Calculated properties

H2O adsorbed on a full inhibitor layer of butyl(dimethylamino)dimethylsilane (bound by SiMe2(nBu)(NMe2) + H* → SiC6H15* + C2H7N; 2.5 per nm²) on amorphous HfO$_2$ surface with an OH density of 6.7 nm⁻² (lateral cell area: 1.19 nm²) was studied in transition-state theory on r2SCAN+rVV10 (remark: this method missed its lab check on layers' densities and losses; one patch of a glass that a learned potential made), where its Arrhenius activation energy for molecular desorption (250 °C) equals 1.01 eV, its log10 of the prefactor of molecular desorption in s⁻¹ at 250 °C equals 16.8, its log10 of the molecular desorption rate constant in s⁻¹ at 150 °C equals 4.7, its log10 of the molecular desorption rate constant in s⁻¹ at 250 °C equals 7.1, its log10 of the molecular desorption rate constant in s⁻¹ at 350 °C equals 8.6 and its log10 of the molecular desorption rate constant in s⁻¹ at 450 °C equals 9.7.
The reaction Mo(CO)6 → Mo(CO)5* + CO* at a full inhibitor layer of octylphosphonic acid (bound by OctPO3H2 → PC8H18O3* + ½ H2; 5.0 per nm²), less one molecule per cell, on TiN (100), bare (1.78 nm² periodic slab, gas held at 10 Pa) was studied in transition-state theory on rev-vdW-DF2//r2SCAN+rVV10 (remark: not checked against measurements; a surface atom is drawn up, over an unknown barrier; from a constrained structure, not a true saddle; its electronic state is in doubt; with estimated vibrations), where its log10 of the first-order rate constant for reaction of the adsorbed species, in s⁻¹, at 250 °C equals -58.4.
The reaction [C2H3O2]* + HfI4 → I* + [C2H3O2]HfI3* at a full inhibitor layer of acetic acid (bound by AcOH → C2H3O2* + ½ H2; 6.7 per nm²) on bare Cu(111) (1.48 nm² cell, gas at 10 Pa) was studied in transition-state theory on r2SCAN+rVV10 (remark: not checked against measurements; from a constrained structure, not a true saddle; the top may be a constrained point on the way into the layer; with estimated vibrations), where its lg(A/s⁻¹) for the forward reaction of the adsorbed reactant, T = 250 °C equals 12.7, its log10 of the first-order rate constant for reaction of the adsorbed species, in s⁻¹, at 250 °C equals 10.8 and its log10 γ (γ = reaction probability per collision) at 250 °C equals -3.8.
Within transition-state theory on ωB97M-V//r2SCAN+rVV10, the reaction O-H* + Hf(OtBu)4 → O-Hf(OtBu)3* + tBuOH (Hf(OtBu)4 = tetrakis(tert-butoxo)hafnium) at a full inhibitor layer of (dimethylamino)trimethylsilane (bound by SiMe3(NMe2) + H* → SiC3H9* + C2H7N; 2.8 per nm²), less one molecule per cell, on amorphous SiO2 with 4.1 OH per nm² (1.45 nm² cell, gas at 10 Pa) (remark: not checked against measurements; one patch of a glass that a learned potential made; the slab has a lower form; with estimated vibrations) is found to have a common logarithm of k$_{des}$ in s⁻¹ for the volatile product at 250 °C of 12.2.
Within transition-state theory on optB88-vdW//r2SCAN+rVV10, the reaction SiC4H10* + SiC4H9* + H* → Si2C4H11* + C4H9* at a full inhibitor layer of butylsilane (bound by SiH3(nBu) → SiC4H10* + H2; 6.3 per nm²) on bare Ru(0001) surface (lateral cell area: 1.57 nm²) (remark: r2SCAN+rVV10 missed its lab check on layers' densities and losses; with estimated vibrations) is found to have an Arrhenius activation energy of the forward reaction at 250 °C of 2.36 eV, a log10 k$_{fwd}$ (k$_{fwd}$ in s⁻¹) at 250 °C of -9.4 and a log10 of the one-way (forward) rate per site in s⁻¹ at 250 °C, with no reverse reaction of -9.4.
HfCl4 adsorbed on a full inhibitor layer of (dimethylamino)trimethylsilane (bound by SiMe3(NMe2) → SiC3H9* + C2H6N*; 1.2 per nm²), less one molecule per cell, on (110)-oriented W with a (2×1) superstructure of O in threefold hollows (one O per two surface W atoms) (lateral cell area: 1.70 nm²) was studied in rev-vdW-DF2//r2SCAN+rVV10 (remark: not checked against measurements), where its molecular adsorption energy (negative if bound) equals -1.84 eV.
Within transition-state theory on r2SCAN+rVV10, (1,3-cyclohexadiene)(methylcyclopentadienyl)iridium adsorbed on amorphous Si$_3$N$_4$ surface with 4.3 NH$_2$ nm⁻² and 4.3 NH nm⁻² (1.16 nm² periodic slab, gas held at 10 Pa) (remark: not checked against measurements; one patch of a glass that a learned potential made; the slab has a lower form) is found to have a log10 θ$_{eq}$ of the intact molecule at 250 °C, neglecting reactions of -6.1.